{"formula": "ZnRuGdB6", "sg": "#55", "xc": "DFT (r2SCAN)", "bulk modulus K [GPa]": 211}
{"formula": "GaScSrBaO5", "sg": "#5", "case": "temperature: 300", "xc": "Boltzmann equation in the hybrid HSE06", "average lattice thermal conductivity at 300 K from the Boltzmann transport equation (HSE06) [W/m-K]": 2.69, "lowest directional lattice thermal conductivity at 300 K from the Boltzmann transport equation with HSE06 [W/m-K]": 2.32, "max-to-min anisotropy ratio of the phonon thermal conductivity at 300 K from HSE06 BTE calculations": 1.29, "mean relative phonon linewidth at 300 K (HSE06) [%]": 3.5, "coherence (tunnelling) conductivity normalised to total κL at 300 K (HSE06 + BTE) [%]": 19.53}